Computed values

| crystal | symmetry | system | method | result | observed |
|---|---|---|---|---|---|
| ZnTa₄Te₄S₄ | F-43m, No. 216 | spin-unpolarized | DFT (PBE) | mass density 7.27 g/cc; cohesive energy Ec 4.99 eV/atom | - |
| GaHfTe | P4/nmm, No. 129 | - | DFT (PBE) | mass density 9.59 g/cc; formation energy with respect to competing phases 85 meV/atom; cohesive energy Ec 4.37 eV/atom; DOS(EF) 0.48 per eV per atom | - |
| stannite Cu₂CdGeTe₄ | - | - | r2SCAN+rVV10 | mass density 6.06 g/cc; formation energy with respect to competing phases 13 meV/atom; cohesive energy Ec 3.16 eV/atom | density 6.05 g/cm³ (tetragonal) |
| vanadyl arsenate | Cc, No. 9 | - | r2SCAN+U | mass density 3.72 g/cc; formation energy with respect to competing phases 14 meV/atom | - |
| NbBS | P-3m1, No. 164 | - | r2SCAN meta-GGA | mass density 5.13 g/cc; cohesive energy Ec 6.23 eV/atom; DOS(EF) 0.20 per eV per atom | - |
| TlCrO₃ | R3c, No. 161 | - | r2SCAN meta-GGA | mass density 9.05 g/cc; formation energy with respect to competing phases 151 meV/atom; cohesive energy Ec 4.40 eV/atom | - |
| titanium monohydride | Cccm, No. 66 | - | DFT (PBEsol) | mass density 4.28 g/cc; DOS(EF) 0.67 per eV per atom | - |
| Ra2Bi4O7I2 | P1 | - | r2SCAN+rVV10 | mass density 7.85 g/cc; cohesive energy Ec 4.13 eV/atom | - |
| HfSCl | Pmmn, No. 59 | - | r2SCAN+rVV10 | mass density 6.29 g/cc; cohesive energy Ec 5.60 eV/atom; DOS(EF) 0.332 per eV per atom | - |
| Cs₂KVF₆ | Fm-3m, No. 225 | - | r2SCAN+U | mass density 4.22 g/cc; formation energy with respect to competing phases -45 meV/atom | density 4.2 g/cm³ (elpasolite, powder) |
| LiSr₅Si₂Bi | Imm2, No. 44 | - | r2SCAN meta-GGA | mass density 3.50 g/cc; cohesive energy Ec 3.04 eV/atom | - |
| 9R-barium manganese trioxide | - | - | r2SCAN+rVV10 | mass density 6.28 g/cc; cohesive energy Ec 5.55 eV/atom | BaMnO3 (β, hexagonal, P63/mmc): density 6.11 g/cm³ (X-ray density) |
| LiYVO₄ | P4/nmm, No. 129 | - | r2SCAN+U | mass density 4.54 g/cc; formation energy with respect to competing phases 73 meV/atom | - |
| Li₂ZnO₂ | Pc, No. 7 | - | r2SCAN meta-GGA | mass density 3.96 g/cc; cohesive energy Ec 3.87 eV/atom | - |
| Mn₅O₉ | C2/m, No. 12 | - | r2SCAN+U | mass density 4.90 g/cc; formation energy with respect to competing phases 54 meV/atom; DOS(EF) 0.06 per eV per atom | - |
| V₄O₉ | Cm, No. 8 | - | r2SCAN meta-GGA | mass density 4.24 g/cc; formation energy with respect to competing phases 68 meV/atom; cohesive energy Ec 5.89 eV/atom | V4O9 (orthorhombic, Pnma): density 3.77 g/cm³ (X-ray density) |